DFT results

We ran DD-r2SCANH with spin-orbit coupling on Mg2Cd3TeS4 (space group I-4m2, tetragonal) and found that its calculated band gap is 2.29 eV.

We ran hybrid DFT (HSE06) on Tb2Ti2O7 (terbium titanate) (space group Fd-3m, cubic) (remark: 4f levels left out) and found that its calculated band gap is 4.52 eV.

We ran hybrid DFT (HSE06) on ZrTiN2 (space group P4/mmm) and found that its calculated band gap is 0.00 eV.

When Sr3CaN2I2 (space group Cm, monoclinic) is calculated with hybrid DFT (HSE06), the calculated band gap is 2.91 eV.

When CsErZnTe3 (space group Cmcm, orthorhombic) is calculated with hybrid DFT (HSE06) (remark: 4f levels left out), the calculated band gap is 2.14 eV. In the lab, it shows a band gap of 2.12 eV (orthorhombic, approximate).

We ran hybrid DFT (HSE06) on Mg3Se2S (space group Cc) and found that its calculated band gap is 3.85 eV.

When AuAlSe2 (space group P4_2/m, tetragonal) is calculated with hybrid DFT (HSE06), the calculated band gap is 3.40 eV.

When BaSn3O4 (space group R-3m, rhombohedral) is calculated with hybrid DFT (HSE06), the calculated band gap is 1.66 eV.

We ran DFT (r2SCAN) on ThMg4Al2 (space group P42/mnm) and found that its calculated band gap is 0.00 eV.

When ZnTa2O6 (zinc tantalate) (space group Pbcn, orthorhombic) is calculated with DFT (r2SCAN), the calculated band gap is 3.53 eV. Experimentally, it has a band gap of 4.36 eV.

When LaAuPb (space group P6_3/mmc, hexagonal) is calculated with DFT (r2SCAN), the calculated band gap is 0.00 eV.

We ran DFT (r2SCAN) on chalcopyrite zinc tin phosphide (NM calculation) and found that its calculated band gap is 1.25 eV. When ZnSnP2 (I-42d) is measured, the band gap is 1.66 eV.

When CaGe4O9 (space group P321) is calculated with hybrid DFT (HSE06), the calculated band gap is 5.12 eV.

We ran r2SCAN+rVV10 on γ-magnesium hydride and found that its calculated band gap is 4.25 eV.

We ran hybrid DFT (HSE06) on ZnMo8O10 (space group I4_1md, tetragonal) and found that its calculated band gap is 0.00 eV.

We ran hybrid DFT (HSE06) on ordered Hf0.5Zr0.5O2 (space group P2_1, monoclinic) and found that its calculated band gap is 5.34 eV.